Computed values

a parallel bilayer of GaSe-type InS in AbbA AbbA stacking, sites lettered from the bottom, anions in capitals
functional: r²SCAN+rVV10
remark: not checked against measurements
E_rel (reference: AbbA BccB stacking): 85.18 meV per unit cell
spacing of the atomic planes bounding the van der Waals gap: 3.768 Å

bilayer of GaSe-type Ga2SSe (S-Ga-Ga-Se from the bottom) on GaSe-type Ga2SSe (Se-Ga-Ga-S from the bottom) midway between AbbA BccB and AbbA CaaC stacking, stacking order: bottom → top, anions: uppercase
functional: r²SCAN+rVV10
remark: not checked against measurements
E_rel (reference: AbbA BccB stacking): 15.24 meV per unit cell
spacing of the atomic planes bounding the van der Waals gap: 3.279 Å

midpoint structure between the AbbA BccB and AbbA CaaC registries of R-stacked bilayer GaS, with +4% biaxial strain applied, stacking notation starts at the bottom, capitals mark anions
functional: rev-vdW-DF2
remark: not checked against measurements
E_rel (reference: AbbA BccB stacking): 17.01 meV per unit cell
spacing of the atomic planes bounding the van der Waals gap: 3.196 Å

parallel GaSe bilayer in AbbA AbbA stacking, with +4% biaxial strain applied, stacking notation starts at the bottom, capitals mark anions
functional: optB86b-vdW
remark: not checked against measurements; sensitive to the choice of valence shells
E_rel (reference: AbbA BccB stacking): 86.79 meV per unit cell
spacing of the atomic planes bounding the van der Waals gap: 3.867 Å

bilayer of GaSe-type GaInSe2 (Se-Ga-In-Se from the bottom) on GaSe-type GaInSe2 (Se-In-Ga-Se from the bottom) midway between AbbA BccB and AbbA CaaC stacking, stacking order: bottom → top, anions: uppercase
functional: rev-vdW-DF2
remark: not checked against measurements; sensitive to the choice of valence shells
E_rel (reference: AbbA BccB stacking): 18.00 meV per unit cell
spacing of the atomic planes bounding the van der Waals gap: 3.262 Å